With r2SCAN meta-GGA, we obtain for the Au-H pair (Au_Si–Hᵢ) in diamond cubic silicon (charge -2, C3v symmetry, atom: the defect's H, with 1 Au as neighbours) an Einstein frequency along the stiffest axis (all other atoms fixed) of 1935 1/cm, a second-highest vibrational wavenumber from the single-atom partial Hessian (all other atoms frozen) of 492 1/cm and a lowest principal Einstein frequency of the atom with the rest of the lattice held fixed of 483 1/cm.

With r2SCAN meta-GGA, we obtain for P substituting for N (PN) in beta-silicon nitride (charge 0, C1 but nearly Cs symmetry, atom: the defect's P, with 3 Si as neighbours) an Einstein frequency along the stiffest axis (all other atoms fixed) of 572 1/cm, a second-highest vibrational wavenumber from the single-atom partial Hessian (all other atoms frozen) of 481 1/cm and a lowest principal Einstein frequency of the atom with the rest of the lattice held fixed of 277 1/cm.

Calculations on B substituting for Hf (BHf) in monoclinic hafnium dioxide (charge -1, C1 symmetry, atom: the defect's B, with 3 O and 1 Hf as neighbours) with r2SCAN meta-GGA yield an Einstein frequency along the stiffest axis (all other atoms fixed) of 1137 1/cm, a second-highest vibrational wavenumber from the single-atom partial Hessian (all other atoms frozen) of 973 1/cm and a lowest principal Einstein frequency of the atom with the rest of the lattice held fixed of 637 1/cm.

Calculations on the O-H pair (O_S–Hᵢ) in molybdenite (molybdenum(IV) sulfide) (space group #194) (2H polytype, at the measured lattice, charge +1, C3v symmetry, atom: the defect's H, with 1 O as neighbours) with r2SCAN meta-GGA yield an Einstein frequency along the stiffest axis (all other atoms fixed) of 3504 1/cm, a second-highest vibrational wavenumber from the single-atom partial Hessian (all other atoms frozen) of 743 1/cm and a lowest principal Einstein frequency of the atom with the rest of the lattice held fixed of 743 1/cm.